Calculated properties

Calculations on a sulfur atom occupying a nitrogen lattice site complexed with a vacant nitrogen site in AlN (charge -1, spin 1/2, about C1 symmetry, nucleus: N with 4 Al at 1.86 to 1.97 Å, 4.7 Å from the atom with the most spin) with r2SCAN on HSE06 geometries yield a quadrupole coupling eQVzz/h of ¹⁴N of -0.45 MHz and a net spin on the atom (in its Voronoi cell) of 0.042 electrons.

With r2SCAN on HSE06 geometries, we obtain for B on N's site next to Mg on B's site in h-BN (space group P63/mmc) (at the measured lattice, charge 0, spin 1/2, about C1 symmetry, nucleus: N with 3 B at 1.45 Å, 3.09 Å from the atom with the most spin) a quadrupole coupling eQVzz/h of ¹⁴N of -0.03 MHz and a net spin on the atom (in its Voronoi cell) of 0.022 electrons.

With r2SCAN on HSE06 geometries, we obtain for a platinum atom occupying a gallium lattice site in GaN (charge +2, spin 1/2, about Cs symmetry, nucleus: N with 3 Ga at 1.97 to 2.02 Å and 1 Pt at 1.98 Å, 1.98 Å from the atom with the most spin, mean of 2 alike) a quadrupole coupling eQVzz/h of ¹⁴N of 2.14 MHz and a net spin on the atom (in its Voronoi cell) of 0.182 electrons.